First-principles data

HISS run on interstitial H atom in the vicinity of the a-HfO2/a-SiO2 interface, 2.5 Å into the amorphous SiO2 from interface 2, bonded to 1 O at charge +1, bonded to 1 Si at charge -1 (remark: one site in one model; a metastable level in HSE06; includes a wider rearrangement of the stack; the H stays a proton, with its electrons on the stack's own atoms; the same calculation in HSE06 missed its lab check) finished: Et − Ev (+1/0), a-HfO2 = 5.57 eV
HSE06 run on interstitial H atom in the vicinity of the a-HfO2/a-Al2O3 interface, 0.3 Å into the amorphous Al2O3 from interface 2, bonded to 1 O at charge +1, bonded to 2 Hf at charge -1 (remark: one site in one model; not converged with the cell's size; its depth differs with its charge; this method missed its lab check) finished: Et − Ev (+1/-1), a-HfO2 = 3.26 eV, trap level (+1/-1) below EC of a-HfO2 = 2.29 eV, Et − Ev (+1/-1), a-Al2O3 = 3.03 eV, trap level (+1/-1) below EC of a-Al2O3 = 2.41 eV